{"compound": "TlScMo2O8", "space_group": "P-3m1", "method": "r²SCANh", "calculated band gap [eV]": 4.8}
{"compound": "MnNbI4", "space_group": "P-3m1", "system": "element: Nb", "method": "r²SCAN+U (U by linear response)", "r2SCAN+U band gap (on-site term only, from r2SCAN linear response) [eV]": 2.72}
{"compound": "CdNi2F7", "space_group": "C2/c", "method": "a study of an altermagnet's splitting in HSE06 (with r²SCAN+U's k-mesh correction)", "remark": "from a coarse k-mesh", "average altermagnetic spin splitting (HSE06) [eV]": 0.028}
{"compound": "Co5Pt", "space_group": "R32", "method": "r2SCAN", "largest atomic magnetic moment [Bohr magnetons]": 2.00, "net magnetization [T]": 1.60, "absolute DOS spin polarization at EF [%]": 63, "energy of the lowest non-ferromagnetic order relative to the ferromagnetic state [meV per magnetic atom]": 155}
{"compound": "CsAlCl4", "space_group": "Pnma", "method": "r2SCAN", "magnetization M [μ_B/atom]": 0.0}
{"compound": "Ta3Te2", "space_group": "I4/mmm", "method": "r²SCAN+rVV10", "D_calc [g/cm3]": 11.86, "decomposition energy (negative if stable) [meV atom⁻¹]": 7, "atomisation energy per atom [eV per atom]": 6.29, "N(EF) [per eV per atom]": 0.45}
{"compound": "CrVO3", "space_group": "R-3", "method": "r²SCAN+U+rVV10", "magnetization M [μ_B/atom]": 0.0}
{"compound": "Cs2PbNiCl6", "space_group": "Fm-3m", "method": "r²SCAN+rVV10", "E_form [eV per atom]": -1.7}
{"compound": "HgNb2CTe2", "space_group": "P-3m1", "method": "r2SCAN", "V/N [A^3/atom]": 22}
{"compound": "Zn3H2Cl4", "space_group": "Fdd2", "method": "HSE06", "calculated direct band gap [eV]": 6.17}
{"compound": "KAcF4", "space_group": "I4_1/amd", "method": "r2SCAN", "calculated direct band gap [eV]": 7.38}
{"compound": "Zr3Nb2GaAl3", "space_group": "P6_3/mcm", "method": "r2SCAN", "magnetization M [μ_B/atom]": 0.0}
{"compound": "POF3", "space_group": "R-3m", "method": "r²SCAN+D4", "calculated band gap [eV]": 6.8}
{"compound": "defect chalcopyrite cadmium indium telluride", "experimental value": "band gap = 1.15 eV (293 K, indirect, unpolarized, optical absorption)", "method": "HSE06 with spin-orbit coupling", "HSE06+SOC band gap [eV]": 1.44, "ΔSO (HSE06+SOC) [eV]": 0.914, "VBM spin splitting (HSE06) [meV]": 2, "Rashba parameter at the valence band maximum (HSE06) [eV Å]": 0.23, "HSE06 spin-splitting energy ΔE at the CBM [meV]": 2, "HSE06 conduction-band-edge Rashba constant [eV Å]": 0.25}
{"compound": "TlF", "space_group": "Cmcm", "experimental value": "TlF (Pbcm): density = 8.23 g/cm³ (277 K), cohesive energy = 582 kJ/mol, or 3.02 eV per atom (heats of formation)", "method": "PBE", "D_calc [g/cm3]": 7.08, "decomposition energy (negative if stable) [meV atom⁻¹]": 6, "atomisation energy per atom [eV per atom]": 3.31}
{"compound": "Ba2InTaO6", "space_group": "Fm-3m", "system": "start: r²SCAN", "method": "G0W0 from r²SCAN", "minimum direct G0W0 band gap (r2SCAN starting point) [eV]": 6.42, "offset of the smallest direct gap above the band gap in G0W0 starting from r2SCAN [eV]": 0.02}
{"compound": "Sc2BeC2", "space_group": "I4/mmm", "method": "r²SCAN+rVV10", "D_calc [g/cm3]": 3.23, "decomposition energy (negative if stable) [meV atom⁻¹]": 81, "atomisation energy per atom [eV per atom]": 6.06, "N(EF) [per eV per atom]": 0.31}
{"compound": "AgVF4", "space_group": "P2_1/c", "method": "r²SCAN+U", "magnetization M [μ_B/atom]": 0.3}
{"compound": "manganosite (manganese monoxide)", "system": "transition: Néel", "experimental value": "Néel temperature = 122 K (rock-salt)", "method": "r²SCAN+U fit to orders, Monte Carlo", "Néel temperature TN from a fit to the energies of magnetic orderings [K]": 94}
{"compound": "TlBa2TaO6", "space_group": "Fm-3m", "method": "r2SCAN", "D_calc [g/cm3]": 8.38, "decomposition energy (negative if stable) [meV atom⁻¹]": -35, "atomisation energy per atom [eV per atom]": 5.79}
{"compound": "ThGeF8", "space_group": "P2_1/m", "method": "r²SCAN+rVV10", "magnetization M [μ_B/atom]": 0.0}
{"compound": "Mg2SiS4", "space_group": "I-4", "method": "r2SCAN", "magnetization M [μ_B/atom]": 0.0}
{"compound": "Li4SrAs2", "space_group": "R-3m", "method": "HSE06", "calculated direct band gap [eV]": 2.15}
{"compound": "Mn2Be3Ga", "space_group": "R-3m", "method": "r2SCAN", "bulk modulus B0 [GPa]": 104}
{"compound": "KMgInSb2", "space_group": "I-4m2", "method": "Slack's formula on r²SCAN+rVV10's elastic constants", "Slack-model lattice thermal conductivity κL at 300 K [W/m·K]": 0.8}
{"compound": "BaFe2AsP", "space_group": "I4mm", "method": "r2SCAN", "largest atomic magnetic moment [Bohr magnetons]": 2.74, "net magnetization [T]": 0.00, "absolute DOS spin polarization at EF [%]": 0.0, "energy of the lowest non-ferromagnetic order relative to the ferromagnetic state [meV per magnetic atom]": -299}
{"compound": "MnZrTe3", "space_group": "R-3", "method": "r²SCAN+rVV10", "V/N [A^3/atom]": 29}
{"compound": "ZnMn3F8", "space_group": "C222", "method": "r²SCAN+U+rVV10", "remark": "the magnetic order is undecided", "magnetization M [μ_B/atom]": 0.4}
{"compound": "Na3CrO7", "space_group": "Cmm2", "method": "PBE", "D_calc [g/cm3]": 2.04, "decomposition energy (negative if stable) [meV atom⁻¹]": 93, "atomisation energy per atom [eV per atom]": 4.03}
{"compound": "K2FeIO6", "space_group": "P-31c", "method": "r²SCAN+U", "E_form [eV per atom]": -1.3}
{"compound": "KCuTe", "space_group": "P63/mmc", "method": "HSE06", "calculated direct band gap [eV]": 1.58}
{"compound": "LaSiBO5", "space_group": "P3_1", "method": "r2SCAN", "E_form [eV per atom]": -3.2}